Calculated properties

flat (110) face of NiAl in the CsCl structure, with no adatoms or overlayer, periodic surface cell of 93 Å²
functional: r²SCAN
remark: not checked against measurements
fraction of reflected electrons that keep their in-plane wavevector: 1
fraction of electrons reflected into another band: 0.05

polar Pca2₁ HfO2 containing Sr on 3.12% of cation sites together with compensating O-site vacancies on 1.56% of O sites, no applied stress, Hf31SrO63 quasirandom supercell (one configuration), homogeneous reversal via polar-spacer layer interchange
functional: r²SCAN+rVV10
remark: not checked against measurements; another path to the same state is lower
switching barrier: 99.7 meV per formula unit

indium-doped wurtzite AlN (16.7% of cation sites), (0001) layer biaxially strained by +3%, one quasi-random Al40In8N48 structure, one polar domain
functional: r²SCAN
remark: not checked against measurements
elastic constant C11: 314 GPa
elastic constant C12: 93 GPa
elastic constant C13: 99 GPa
elastic constant C33: 284 GPa
elastic constant C44: 112 GPa

bare Ta(110), ordered monolayer of the phosphonic acid C4H11O3P (R-PO(OH)2 → RPO3H* + ½ H2, R = butyl), 4.35 molecules per nm², 1 per cell
functional: rev-vdW-DF2
remark: this kind of calculation missed its lab check; such changes were mostly too negative
change in work function on coating: -2.50 eV

O_i defect in an MIM stack, Pt(111)/a-HfO2/Pt(111), d = 1.7 Å from the electrode's outermost plane, interface 1, 9.9×10¹³ cm^-2
functional: PBEsol
remark: one site in one model; the defect moves or rebonds away from this site; includes a wider rearrangement of the stack; not checked against measurements
formation energy at the electrode's Fermi level (against O2 molecules): -1.42 eV

orthorhombic Hf0.5Zr0.5O2(100) slab supported on non-crystalline SiO2, O atom (bonded to 2 Hf at 2.05 to 2.13 Å and 1 Zr at 2.13 Å; 2.7 Å from the defect's centre; 5.6 Å into the orthorhombic Hf0.5Zr0.5O2 from the interface) at an O vacancy (charge 0; 3.0 Å into the orthorhombic Hf0.5Zr0.5O2 from the interface) in a stack
functional: r²SCAN ΔSCF on HSE06 geometries
remark: atoms' shifts narrowly missed their lab check; one small model of the interface; the alloy is an ordered stand-in
core-level O 1s binding-energy shift (relative to the same atom without the defect): -0.01 eV

pair of neutral Ta and Tl atoms in vacuum, lowest state identified, spin-unrestricted SCF
functional: scalar-relativistic r²SCAN
remark: spin-contaminated, so the true ground state's may differ
net number of unpaired spins (0.9 Å apart): 2
net number of unpaired spins (1 Å apart): 2

gaseous ZrCl4(NMe3), name: tetrachloro(trimethylamine)zirconium
functional: ωB97M-V//ωB97X-D3(BJ)
remark: not checked against measurements
vertical ionization energy: 10.64 eV
adiabatic ionization energy (the cation is in loosely held pieces): 8.48 eV
vertical electron affinity: 0.86 eV
adiabatic electron affinity: 1.33 eV
anion vertical detachment energy: 1.65 eV